DFT results

We ran HISS on Si dangling bond with two Si and one O back bonds near the Si(001)/HfSiO4 interface (0.6 Å into the Si from interface 2, the lower (001) face of Si against HfSiO4, total charge +1, reaction: Si-H + H in a bond of the channel → bare Si + H2) (remark: one path at one site in one model; the same calculation in HSE06 missed its lab check) and found that its ΔEIS relative to a lone neutral dangling bond, H2 gas and a hole at Ev of Si is -1.34 eV, its energy of the transition state with respect to a lone neutral dangling bond, a free H2 molecule and a hole at the Si VBM is 0.66 eV and its EFS relative to isolated DB⁰ + H2(g) + h⁺ at the Si VBM is -0.39 eV.